Simulation summary

## HCOOH* → CHOH* + O* on Ru(101̄5) precovered with 1.2 dmbd nm⁻², 1.69 nm² cell, dmbd: 2,3-dimethylbutadiene
harmonic transition-state theory on optB88-vdW//rev-vdW-DF2 results
remark: the same calculation in rev-vdW-DF2 missed its lab check on clean surfaces' barriers
log10 of the reverse rate constant in s⁻¹ at 300 °C, per site at unit coverages: -0.2

## the reaction HI* → H* + I* on Rh(111) precovered with 1.9 (MeCp) per nm², 1.57 nm² cell
harmonic transition-state theory on optB88-vdW//rev-vdW-DF2 results
remark: the same calculation in rev-vdW-DF2 missed its lab check on clean surfaces' barriers; the saddle is mainly another motion than the bond's breaking
log10 of the reverse rate constant in s⁻¹ at 300 °C, per site at unit coverages: -4.2

## H₂_ads → 2 H_ads on Ir(211) (preadsorbed acac, 2.2 nm⁻²), 1.82 nm² cell, acac: acetylacetonate
harmonic transition-state theory on optB88-vdW//rev-vdW-DF2 results
remark: the same calculation in rev-vdW-DF2 missed its lab check on clean surfaces' barriers; the saddle is mainly another motion than the bond's breaking
log10 of the reverse rate constant in s⁻¹ at 300 °C, per site at unit coverages: 5.8
log10 of the reactive sticking coefficient at 300 °C, neglecting site blocking by the layer: -2.3

## reaction Mo(PhMe)2* → Mo(PhMe)* + PhMe* on Mo(110)
harmonic transition-state theory on r²SCAN+rVV10//rev-vdW-DF2 results
remark: the same calculation in rev-vdW-DF2 missed its lab check on barriers; an adsorbate's ring lies on the surface, and has nearly left its metal; the path may rise further; only an estimate, as no saddle converged
log10 of the reverse rate constant in s⁻¹ at 300 °C, per site at unit coverages: -28.9